Calculated properties

Fm-3m RbCl(110) on Pnma Sb2S3(100) / r2SCAN+rVV10 / ideal work of separation: 0.207 J/m^2 / minimum interfacial distance: 3.12 Å / interfacial dipole shift: -0.582 eV
olivine-type beryllium aluminate (100)/hexagonal molybdenum diselenide (0001), coincidence cell 2 / r2SCAN+rVV10 / ideal work of separation: 0.536 J/m^2 / minimum interfacial distance: 2.62 Å / interfacial dipole shift: 1.06 eV